First-principles data

With r2SCAN+rVV10, we obtain for molybdenum-site iron (next to 4 S and 2 Se) in Mo3VS4Se4 (space group Imm2) (1/6 substitution) a DOS near EF (about ±0.4 eV) of 0.127 states/eV per atom. With DFT-r2SCAN, we obtain for VFeCo4B8 (space group C2/m) a DOS near EF (about ±0.4 eV) of 0.346 states/eV per atom, a spin polarization around the Fermi energy of 6.85 %, a maximum site-projected spin moment of 2.382 μB and an energy of mixing ΔE_mix (reference states: FeCo2B4 and VCo2B4, both in space group Immm) of 4.878 meV atom⁻¹. With WC, we obtain for rhodium-site gold in CrFe4Rh (space group F-43m) (1/4 substitution) (remark: doubtful) a DOS near EF (about ±0.4 eV) of 0.908 states/eV per atom, a spin polarization around the Fermi energy of -2.29 %, a net μ_spin per cell of 22 μB and a maximum site-projected spin moment of 2.082 μB. Calculations on SrPd2SiAs (space group I4mm) with optB88-vdW yield a DOS near EF (about ±0.4 eV) of 0.500 states/eV per atom. Calculations on CoPdNi4 (space group Cmmm) with DFT-HSE06 (remark: doubtful: the cell isn't fully relaxed) yield a DOS near EF (about ±0.4 eV) of 0.325 states/eV per atom, a spin polarization around the Fermi energy of -38.81 % and a maximum site-projected spin moment of 2.392 μB. With DFT-r2SCAN, we obtain for neutral interstitial antimony in In3AsSb2 (space group Cm) (supercell size: 24 atoms) a DOS near EF (about ±0.4 eV) of 0.350 states/eV per atom. With r2SCAN+SOC, we obtain for copper-site arsenic in Cu3Au-type PtCu3 (1/24 substitution) a DOS near EF (about ±0.4 eV) of 0.336 states/eV per atom. With DFT-r2SCAN, we obtain for Ba3ScHf2O9 (space group P-3m1) a DOS near EF (about ±0.4 eV) of 0.619 states/eV per atom. Calculations on a neutral Mo vacancy (site 1 of 3) in WMo3S2Te6 (space group Pm) (24-atom cell) with DFT (LDA) yield a DOS near EF (about ±0.4 eV) of 0.440 states/eV per atom. With DFT (LDA), we obtain for tantalum-site molybdenum (site 2 of 3) in TiTa5C3 (space group R3) (1/20 substitution) a DOS near EF (about ±0.4 eV) of 0.494 states/eV per atom. With MS1, we obtain for iron-site gold in Fe4PtPd (space group F-43m) (with 25% gold) a DOS near EF (about ±0.4 eV) of 0.535 states/eV per atom, a spin polarization around the Fermi energy of -40.62 %, a net μ_spin per cell of 9.171 μB and a maximum site-projected spin moment of 2.895 μB. Calculations on Ca3Au2Zn2Sb4 (space group P-3m1) with r2SCAN+D3(BJ) yield a DOS near EF (about ±0.4 eV) of 0.088 states/eV per atom. Calculations on a neutral Si vacancy (next to 1 Ge, 1 Si and 2 Sn) in Sn3Ge3Si (space group Cm) (42-atom cell) with HSE12 (remark: doubtful: a label or description may not fit the structure that was computed) yield a DOS near EF (about ±0.4 eV) of 0.140 states/eV per atom. Calculations on Zr substituting for La in LaRuPdSi2 (space group I-4m2) (1 in 9) with rev-vdW-DF2 yield a DOS near EF (about ±0.4 eV) of 0.540 states/eV per atom. With r2SCAN+SOC, we obtain for neutral antisite yttrium on the vanadium sublattice in Y2VIr3 (space group R-3m) (supercell size: 24 atoms) a DOS near EF (about ±0.4 eV) of 0.535 states/eV per atom. With HSEsol, we obtain for aluminum-site silicon (7-fold site) in Mg3Ag2Al7 (space group R-3m) (1/28 substitution) (remark: doubtful) a DOS near EF (about ±0.4 eV) of 0.274 states/eV per atom. With r2SCAN+SOC, we obtain for aluminum-site thallium (next to 10 Al and 2 Si) in Al8Si (space group I4/mmm) (1/64 substitution) a DOS near EF (about ±0.4 eV) of 0.379 states/eV per atom. With DFT-PBEsol, we obtain for NaGe6 (space group Cmcm) a DOS near EF (about ±0.4 eV) of 0.305 states/eV per atom, a VRH shear modulus G of 16.57 GPa, a polycrystalline Young's modulus (Hill) of 44.96 GPa, a max. Γ phonon freq. (computed cell) of 264.1 cm⁻¹, a VRH Poisson's ratio of 0.357 and an aggregate compressional wave velocity VP of 3.893 km/s. With DFT-HSE06, we obtain for a neutral vacancy on the calcium sublattice in CaPtPdAl2 (space group P4/nmm) (supercell size: 40 atoms) a DOS near EF (about ±0.4 eV) of 0.383 states/eV per atom. With DFT (LDA), we obtain for cobalt-site ruthenium in Ir3Co (space group P-6m2) (1/9 substitution) a DOS near EF (about ±0.4 eV) of 1.247 states/eV per atom, a spin polarization around the Fermi energy of -0.48 %, a net μ_spin per cell of 12.86 μB and a maximum site-projected spin moment of 1.536 μB. Calculations on platinum-site zinc in PtSi2 (space group Fm-3m) (1/16 substitution) with DFT-HSE06 yield a DOS near EF (about ±0.4 eV) of 0.284 states/eV per atom. With DFT-PBEsol, we obtain for SrCu3O4 (space group P4/mmm) a DOS near EF (about ±0.4 eV) of 0.319 states/eV per atom, a spin polarization around the Fermi energy of 17.51 % and a maximum site-projected spin moment of 0.405 μB. With DFT-HSE06, we obtain for aluminum-site ruthenium in Zr3AlC2 MAX phase (space group P63/mmc) (1/6 substitution) a DOS near EF (about ±0.4 eV) of 0.279 states/eV per atom. With DFT-r2SCAN, we obtain for Ir3Rh5Co8 (space group P3m1) a DOS near EF (about ±0.4 eV) of 0.961 states/eV per atom, a spin polarization around the Fermi energy of -30.03 % and a maximum site-projected spin moment of 2.067 μB. With DFT (LDA), we obtain for Ir2NiO6 (space group P42/mnm) a DOS near EF (about ±0.4 eV) of 0.628 states/eV per atom, a spin polarization around the Fermi energy of 9.55 % and a maximum site-projected spin moment of 0.897 μB. Calculations on a neutral vacancy on the silicon sublattice in Nb4AuSiC2 (space group P-6m2) (supercell size: 32 atoms) with r2SCAN+SOC yield a DOS near EF (about ±0.4 eV) of 0.461 states/eV per atom. With DFT-r2SCAN, we obtain for YAl (space group Pm-3m) a DOS near EF (about ±0.4 eV) of 0.366 states/eV per atom. Calculations on aluminum-site germanium in Sr2FeAlO6 (space group P4/mmm) (1/4 substitution) with MS0 (remark: doubtful) yield a DOS near EF (about ±0.4 eV) of 0.220 states/eV per atom, a spin polarization around the Fermi energy of -17.42 % and a net μ_spin per cell of 14.11 μB. With DFT-PBEsol, we obtain for a neutral vacancy on the lithium sublattice in Li2UN2 (space group P-3m1) (supercell size: 30 atoms) a DOS near EF (about ±0.4 eV) of 0.881 states/eV per atom, a spin polarization around the Fermi energy of 59.39 %, a net μ_spin per cell of 10.7 μB and a maximum site-projected spin moment of 1.326 μB. Calculations on nickel-site manganese in TiRuNiAl (space group F-43m) (1/8 substitution) with r2SCAN+rVV10 yield a DOS near EF (about ±0.4 eV) of 0.540 states/eV per atom. Calculations on Fe4SeS5 (space group C2) with v2-sregTM yield a DOS near EF (about ±0.4 eV) of 0.675 states/eV per atom. Calculations on ScNi9In2 (space group R-3m) with DFT-PBEsol yield a DOS near EF (about ±0.4 eV) of 1.125 states/eV per atom, a spin polarization around the Fermi energy of -20.09 % and a maximum site-projected spin moment of 0.297 μB.